Computed values

r2SCAN meta-GGA gives Li at the Σ3 (111)[1-10] symmetric tilt grain boundary of bcc Mo (one solute atom per 0.69 nm²) (remark: only its sign was checked against measurements) a Rice-Wang strengthening energy per solute atom (positive = strengthening, negative = embrittling), solute in its most stable site on either fracture surface of -1.56 eV and a segregation-induced change in ideal work of fracture per unit area, solute at its most stable site on either fracture surface of -0.36 J/m².